{"formula": "monoclinic Tl₃Sc₂US₆", "sg": "C2/m", "xc": "r²SCAN", "electron DOS effective mass [m_0]": 1.4, "CB effective density of states at 300 K [cm^-3]": 4.2e+19, "gap to the next-higher conduction band in the same spin channel [eV]": 0.10, "effective mass (holes) [m_0]": 14, "valence band DOS mass [m_0]": 12, "300 K effective density of valence-band states NV [cm^-3]": 1.1e+21}
{"formula": "monoclinic Tl₂Ag₂NpSe₄", "sg": "C2/m", "xc": "r2SCAN+rVV10", "electron DOS effective mass [m_0]": 6.2, "CB effective density of states at 300 K [cm^-3]": 3.9e+20, "gap to the next-higher conduction band in the same spin channel [eV]": 0.01, "effective mass (holes) [m_0]": 1.1, "valence band DOS mass [m_0]": 1.5, "300 K effective density of valence-band states NV [cm^-3]": 4.6e+19}